Simulation summary

HSE06 predicts that a vacancy of Ti in tetragonal SrTiO3 [I4/mcm] (net spin 1 μB at charge -1 and 0 μB at charge -2, in a metastable form at charge -2) (remark: one charge is never the lowest (negative U); depends on the cell's size; may include a distortion of the host itself) has a ΔQ in the one-dimensional configuration coordinate diagram (-1/-2) of 3.04 amu^½ Å and a largest shift in atomic position between the relaxed -1 and -2 charge states of 0.28 Å. HISS predicts that a hydrogen interstitial (H_{i}) in 2H-WSe2 [P6_3/mmc] (μ_tot(q = +1) = 0 μB, μ_tot(q = 0) = 1 μB) has a ΔQ in the one-dimensional configuration coordinate diagram (+1/0) of 4.17 amu^½ Å and a largest shift in atomic position between the relaxed +1 and 0 charge states of 0.21 Å. HSE06 gives C on Ge's site next to P on Ge's site in diamond-cubic Ge [Fd-3m] (net spin 0 μB at charge +1 and 1 μB at charge 0) (remark: the pair isn't bound at some charges) a ΔQ in the one-dimensional configuration coordinate diagram (+1/0) of 6.55 amu^½ Å and a largest shift in atomic position between the relaxed +1 and 0 charge states of 0.72 Å. r²SCAN predicts that a germanium-on-magnesium substitution (Ge_{Mg}) in MgO (μ_tot(q = +2) = 0 μB, μ_tot(q = +1) = 1 μB) (remark: one charge is never the lowest (negative U)) has a ΔQ in the one-dimensional configuration coordinate diagram (+2/+1) of 1.70 amu^½ Å and a largest shift in atomic position between the relaxed +2 and +1 charge states of 0.16 Å. r²SCAN gives Ti on Hf's site in HfZrO4 [Pc] (net spin 2 μB at charge +2 and 1 μB at charge +1) (remark: the same atoms are lower as another defect; one charge would lose its carrier to a band) a ΔQ in the one-dimensional configuration coordinate diagram (+2/+1) of 2.32 amu^½ Å and a largest shift in atomic position between the relaxed +2 and +1 charge states of 0.15 Å. HSE06+D3(BJ) predicts that an O dangling bond (backed by two Al) near the interface of amorphous Al2O3 on monolayer MoS2 (1.2 Å into the amorphous Al2O3 from interface 1) (remark: one site in one model; a metastable level; includes a wider rearrangement of the stack; this method missed its lab check; includes rebonding) has a ΔQ = (Σ mi ΔR_i²)^½ between charge states 0 and -1 of 4.9 amu^½ Å. HSE06 predicts that C on S's site in 2H-WS2 [P63/mmc] (net spin 1 μB at charge -1 and 0 μB at charge -2) (remark: an unsure charge correction) has a ΔQ in the one-dimensional configuration coordinate diagram (-1/-2) of 1.44 amu^½ Å and a largest shift in atomic position between the relaxed -1 and -2 charge states of 0.05 Å. HSE06 gives the nitrogen–vacancy complex (N_{As}–V_{As}) in GaAs (total spin moment of 1 μB in the 0 charge state and 0 μB in the -1 charge state, with a metastable structure in the 0 charge state) (remark: one charge is never the lowest (negative U)) a ΔQ in the one-dimensional configuration coordinate diagram (0/-1) of 10.44 amu^½ Å and a largest shift in atomic position between the relaxed 0 and -1 charge states of 0.94 Å. DD-r2SCAN predicts that the vacancy–hydrogen complex (V_{C}–H_{i}) in 4H-SiC (h configuration on the C sublattice, M(q = +2) = 1 μ_B, M(q = +1) = 0 μ_B, with the q = +1 state metastable) (remark: one charge is never the lowest (negative U)) has a ΔQ in the one-dimensional configuration coordinate diagram (+2/+1) of 1.76 amu^½ Å and a largest shift in atomic position between the relaxed +2 and +1 charge states of 0.18 Å. HISS gives a sulfur-on-zinc antisite (S_{Zn}) in zinc blende ZnS [F-43m] (μ_tot(q = +1) = 1 μB, μ_tot(q = 0) = 0 μB) a ΔQ in the one-dimensional configuration coordinate diagram (+1/0) of 4.48 amu^½ Å and a largest shift in atomic position between the relaxed +1 and 0 charge states of 0.59 Å. HSE06 gives a germanium-on-lanthanum substitution (Ge_{La}) in hexagonal La2O3 [P-3m1] (μ_tot(q = +1) = 0 μB, μ_tot(q = 0) = 1 μB) (remark: one charge is never the lowest (negative U)) a ΔQ in the one-dimensional configuration coordinate diagram (+1/0) of 3.86 amu^½ Å and a largest shift in atomic position between the relaxed +1 and 0 charge states of 0.24 Å. HSE06 gives an yttrium-on-germanium substitution (Y_{Ge}) in hexagonal GeO2 (μ_tot(q = +1) = 2 μB, μ_tot(q = 0) = 1 μB) (remark: it has rearranged away from the named sites; the same atoms are lower as another defect; the spin is unsure) a ΔQ in the one-dimensional configuration coordinate diagram (+1/0) of 11.20 amu^½ Å and a largest shift in atomic position between the relaxed +1 and 0 charge states of 0.84 Å. r²SCAN gives the gold–bismuth complex (Au_{Si}–Bi_{Si}) in Si (total spin moment of 3 μB in the +1 charge state and 2 μB in the 0 charge state, with a metastable structure in the 0 charge state) (remark: the spin is unsure) a ΔQ in the one-dimensional configuration coordinate diagram (+1/0) of 2.22 amu^½ Å and a largest shift in atomic position between the relaxed +1 and 0 charge states of 0.11 Å. HSE06 gives interstitial H near the interfaces of the HfO2/SiO2/Si(110) structure (1.2 Å into the Si from interface 1, the upper (110) face of Si against SiO2, bonded to 1 O at charge +1, bonded to 1 Si at charge -1) (remark: one site in one model; its depth differs with its charge; this method missed its lab check; includes rebonding) a ΔQ = (Σ mi ΔR_i²)^½ between charge states +1 and -1 of 7.3 amu^½ Å. r²SCAN predicts that the calcium–sulfur complex (Ca_{Ga}–S_{N}) in GaN (μ_tot(q = +1) = 1 μB, μ_tot(q = 0) = 0 μB) (remark: one charge would lose its carrier to a band) has a ΔQ in the one-dimensional configuration coordinate diagram (+1/0) of 1.13 amu^½ Å and a largest shift in atomic position between the relaxed +1 and 0 charge states of 0.08 Å. HSE06 predicts that N on O's site near the interface of amorphous SiO2 on amorphous InGaZnO4 (6.5 Å into the amorphous InGaZnO4 from interface 1, at a site bonded to 1 Ga + 1 In + 1 Zn) (remark: one site in one model; the glass itself may hold the carrier; includes a wider rearrangement of the stack; not converged with the cell's size; an unsure charge correction; this method missed its lab check; includes rebonding) has a ΔQ = (Σ mi ΔR_i²)^½ between charge states +4 and -1 of 39.4 amu^½ Å.